Simulation summary

With hybrid DFT (HSE06), we obtain for ZnCdTaN3 [C2/m, #12] (remark: doubtful: it includes the strain energy of another functional's geometry) a mixing energy relative to Cd2TaN3 and Zn2TaN3 in the C2/m structure of 10.68 meV/atom.